r2SCAN+D3(BJ) gives Mo₂SSe₃ (P3m1, trigonal) ((0001) in-plane biaxial strain of -1.5%) an atomic volume of 19 Å³/atom.